CHCHCCO adsorbed on Ir(111) was studied in rev-vdW-DF2, where its net adsorbate charge (Bader partitioning of the electron density) equals -0.49 e, its work function shift on adsorption at 1 adsorbate per 1.03 nm² equals -0.09 eV and its top harmonic vibrational frequency of the adsorbed species equals 3006 cm⁻¹.
the 8-formula-unit anatase TiO2 cell containing 1 substitutional Lu_Ti and 1 interstitial H_i (lowest-energy configuration found, zero stress, space group Cm, ideal anatase axes with a ≤ b) was studied in PBEsol on r²SCAN+rVV10 geometries (remark: this method missed its lab check), where its ion-clamped dielectric constant in the a direction equals 5.96, its b-axis optical permittivity equals 6.26 and its ε∞ along c equals 5.67.
Within r²SCAN on r²SCAN+rVV10 geometries, a Mo atom (in C8H27MoN4; bonded to 4 N, and to O of the surface) of reacted Mo(NMe2)4 (turned into C8H27MoN4 (with H3 from the slab, on O)) on (111) face of TiN with a full O adlayer, one-third H-capped, occupying the positions of the missing next N layer (coverage = 1.08/nm2) (remark: an idealized termination; other products may be lower) is found to have a ground-state Bader charge of Mo of 1.63 e, a Mo Bader charge (core-hole state, incl. hole charge) of 1.30 e and a Bader electrons gained by the adsorbate upon core-hole creation (overestimates the charge transfer) of 1.09.
the aqueous cleavage of the B-N bond of B(NH2)(OH)-NHB(NH2)2 (a cluster model of boron nitride) by HF2⁻ (3 added explicit waters, c(etchant) = 1 mol/L, along the associative path) was studied in ωB97M-V/SMD//B3LYP-D4 (remark: this method missed its lab check), where its TS4 Gibbs energy ΔG referenced to the separate reactants at 25 °C (B–N bond rupture) equals 31.1 kJ mol⁻¹ and its relative Gibbs energy of the post-reaction complex (25 °C, separated reactants as zero) equals -31.3 kJ mol⁻¹.
Within r²SCAN+rVV10, layered hexagonal (held flat) Al0.67Sc0.33N with compensating vacancies on 4.17% of the cation sites and compensating vacancies on 4.17% of the N sites (fully relaxed Al30Sc16N46 supercell, one special quasi-random structure) is found to have an average QTAIM atomic charge of Al of 2.50 e, an average QTAIM atomic charge of Sc of 1.87 e and an average QTAIM atomic charge of N of -2.28 e.
the isolated neutral Ga–Ge diatomic system (state: lowest found, energy reference: free atoms) was studied in scalar-relativistic LDA (remark: not checked against measurements), where its potential energy of interaction with the atoms 2 Å apart equals -1.873 eV and its potential energy of interaction with the atoms 2.2 Å apart equals -2.757 eV.
Within HSE06-D3(BJ)//r²SCAN+rVV10 with a ωB97M-V cluster correction, the reaction O-MoCl4* + H2O → O-MoCl3(OH)* + HCl (co-reactant's ligand exchange; following O-H* + MoCl5 → O-MoCl4* + HCl; the grafted Mo is bonded to one O of the surface) on α-cristobalite SiO2(101) surface with a single-silanol density of 4.9 nm⁻² (surface cell area 1.63 nm²) (remark: r2SCAN+rVV10 missed its lab check on barriers; a lower path may exist) is found to have a ΔE‡ (from the adsorbed state) of 1.07 eV, a TS energy vs. separated reactants of 0.07 eV, a backward barrier from the adsorbed products of 0.35 eV and an overall kinetic barrier for reaction and desorption (largest cumulative climb between any state and a later one) of 1.14 eV.
Within DFT-PBEsol, sulfur at the sigma-3 (110) CSL twist boundary of body-centred cubic Mo (1 solute atom per 0.84 nm²) (remark: only its sign in r2SCAN was checked against measurements) is found to have a Rice-Wang embrittlement energy per solute atom, signed negative for embrittlers and positive for cohesion enhancers, solute not redistributed after cleavage of -2.11 eV.
the gas-phase reaction MoF6 + HCOOH → Mo(HCOO)F5 + HF was studied in ωB97X-D3(BJ), where its reacting Mo-F bond length in reactant 1 equals 1.82 Å, its Mayer bond order of the first reactant's reacting molybdenum–fluorine bond equals 0.97, its q(Mo) (Hirshfeld, reactant 1) equals 1.15 e, its H–O interatomic distance for the bond undergoing reaction in the second reactant equals 0.97 Å and its Mayer bond order (MBO) of the reactive H–O bond in the second reactant equals 0.95.
orthorhombic Pca2_1 Hf0.5Zr0.5O2 with La and Sc on 3.12% and 3.12% of the cation sites and compensating V_O on 1.56% of the O sites (fully relaxed, one Hf15Zr15LaScO63 SQS, lowest unconstrained polarization switching pathway found for 32 f.u.) was studied in r²SCAN+rVV10, where its cell volume per cation at the saddle point equals 33.80 Å³ and its theoretical Eg (at the transition state) equals 4.42 eV.
Within DFT-HSE06, Mg on Al's site in YAG (Y3Al5O12) (Ia-3d) (on the 16a site with 6 O neighbours at a mean 1.92 Å) (remark: not checked against measurements) is found to have a most positive stable charge state of 1 e and a lowest stable charge state of -1 e.
Within r²SCAN ΔSCF on r²SCAN+rVV10 geometries, an F atom (bonded to W) of intact adsorbed WF6 on bare RuAl(110) (coverage 1.00 per nm²) (remark: its lab check passed, but had no case like this; partly dissociated, with a bond stretched by over 18%; at best metastable, as a reacted form is lower) is found to have a F 1s binding energy (referenced to the Fermi level, calibrated to one measured line) of 683.56 eV.
Within r²SCAN+rVV10//rev-vdW-DF2, PH* → H* + P* on hexagonal MoSi2(10-11) (Si-terminated) (remark: the same calculation in rev-vdW-DF2 missed its lab check; the top lies below the separated reactants or products) is found to have a forward activation barrier from the adsorbed reactant of -0.04 eV.
a near-interface Si dangling bond with three N back-bonds at Si3N4/GaN(1-100) (5.0 Å into the amorphous Si3N4 from interface 2, total charge 0, reaction: Si• + H2 → Si-H + H) was studied in HSE06 + transition-state theory with a kT/h prefactor (remark: one path at one site in one model; the bonds that change differ from those named; the released atom ends up bonded, not free; an end point may not be fully relaxed; not checked against measurements), where its log10 of the ZPE-corrected forward rate constant in s⁻¹ at 125 °C equals 9.5 and its log10 of the ZPE-corrected forward rate constant in s⁻¹ at 400 °C equals 11.1.
Rh3Te8 (R-3, rhombohedral) (r²SCAN geometry) was studied in LAK + Boltzmann transport with a constant mean free path (remark: not checked against measurements; without dispersion, so weakly bound layers or chains may lie too far apart), where its three-axis average of the transverse orbital MR at a field-mean free path product of 100 T nm equals 0.50 %, its three-axis average of the transverse orbital MR at a field-mean free path product of 1000 T nm equals 21 %, its longitudinal Lorentz-force magnetoresistance Δρ/ρ0 (three-axis mean, B × mean free path = 100 T nm) equals 0.32 % and its longitudinal Lorentz-force magnetoresistance Δρ/ρ0 (three-axis mean, B × mean free path = 1000 T nm) equals 7.4 %.
The reaction [C5H7O2]* + Mo(C6H6)2 → [C5H7O2]Mo(C6H6)* + C6H6 at a full inhibitor layer of acetylacetone (enol) (bound by Hacac → C5H7O2* + ½ H2; 2.7 per nm²) on bare W(110) (1.48 nm² cell, gas at 10 Pa) was studied in transition-state theory on rev-vdW-DF2//r²SCAN+rVV10 (remark: not checked against measurements; from a constrained structure, not a true saddle; with estimated vibrations), where its Arrhenius Ea of the reaction from the adsorbed state at 250 °C equals 1.99 eV and its common logarithm of the forward reaction rate coefficient (per second, from the adsorbed state) at 250 °C equals -8.2.
A Zn atom (bonded to 4 O; 3.79 Å from the defect) at an O vacancy holding two H (charge +2; as one H on metal and a hydroxyl; the missing O was bonded to 2 In and 2 Ga; nearest metals Ga at 1.8 Å, In at 2.0 Å, Ga at 2.4 Å, In at 2.6 Å and In at 3.7 Å) in InGaZnO4 quenched into the amorphous state at 270 K ps⁻¹ was studied in DFT-r2SCAN (remark: such values missed their lab check; a learned potential made the glass), where its ⁶⁷Zn quadrupolar coupling constant C_Q equals 17.7 MHz and its EFG asymmetry parameter η equals 0.89.
the gas-phase reaction SiCl(CH3)3 + cyclo[OSiH2OSiH2OSiH2OSiH2] → Si(CH3)3(OSiH2OSiH2OSiH2OSiH2Cl) (second reactant: a molecular model of a siloxane ring of four Si; surface modeled: silica) was studied in PBE0-D3(BJ)//ωB97X-D3(BJ) (remark: not checked against measurements), where its H(TS) − H(separated reactants) at 298 K on the singlet (S = 0) surface equals 133.9 kJ mol⁻¹.
Within HSE06 on r²SCAN+rVV10 geometries, antipolar orthorhombic (Pbca) Hf0.5Zr0.5O2 with Y on 6.25% of the cation sites, Ga on 6.25% of the cation sites and compensating vacancies on 3.12% of the O sites (stress-free, one quasi-random Hf14Zr14Y2Ga2O62 cell) (remark: not checked against measurements) is found to have a highest occupied level relative to that of the polar Pca2_1 phase, aligned at the anions of -0.08 eV and a conduction band minimum relative to that of the polar Pca21 phase (aligned at the anions) of 0.05 eV.
Within ωB97M-V//ωB97X-D3(BJ), gaseous GaMe(OEt) (name: ethoxo(methyl)gallium) is found to have a Ga 4s character of the vertically ionized orbital of 30 %, a Ga 4p character of the vertically ionized orbital of 28 %, a C 2p character of the vertically ionized orbital of 16 %, an O 2p character of the vertically ionized orbital of 12 %, a residual weight of the vertically ionized orbital after projecting out the occupied free-atom shells of 7 % and a √⟨r²⟩ of the orbital emptied upon vertical ionization of 1.9 Å.
Within ωB97M-V//ωB97X-D3(BJ), gaseous BCl3 (name: boron trichloride) (remark: not checked against measurements) is found to have an EA_ad of 0.41 eV and a VDE of the anion of 1.62 eV.
the aqueous-phase peracetic acid oxidation of the Si-Ge bond in a SiH(GeH3)(SiH3)-GeH3 cluster representing SiGe (concerted oxidation with 3 additional explicit waters, etchant concentration 1 mol L⁻¹) was studied in LC-ωPBE-D3(BJ)/SMD//B3LYP-D4 (remark: this method missed its lab check; ωB97M-V's barriers for Ge and SiGe are far above those from measured etch rates), where its Δ‡G at 25 °C (greatest increase from the reactants or any preceding local minimum) equals 143.9 kJ mol⁻¹ and its lg(k/s⁻¹) per bond from Eyring theory at 25 °C and c(etchant) = 1 mol/L equals -12.4.
Within DFT-HSE06, defect complex of an oxygen vacancy and an added sulfur atom near the a-SiO2/a-InGaZnO4 heterointerface (in the amorphous InGaZnO4, 1.3 Å away from interface 1) (remark: one site in one model; not checked against measurements) is found to have a dissociation energy for release of a free S atom, defect charge q = 0 in both initial and final states of 4.17 eV.
As_O in alpha-Al2O3 (charge -1, atom: As with 4 Al at 2.13 to 2.21 Å, part of the defect) was studied in HSE06 ΔSCF on r²SCAN geometries (remark: such values missed their lab check), where its ΔEB(As 3d) relative to As_Al (q = +2) equals -9.04 eV.